Simulation summary

Pt2InSn (space group Pmmn) / r2SCAN meta-GGA / field gradient Vzz (Pt) -29.7 ×10²¹ V/m² / field gradient's asymmetry (Pt) 0.02
Ba₂PtAuAl₄ (space group Amm2, #38) / r2SCAN meta-GGA / field gradient Vzz (Pt) 18.0 ×10²¹ V/m² / field gradient's asymmetry (Pt) 0.57 / field gradient Vzz (Au) 17.0 ×10²¹ V/m² / field gradient's asymmetry (Au) 0.40 / quadrupole coupling size (Au) 224 MHz / highest NQR line (Au) 115 MHz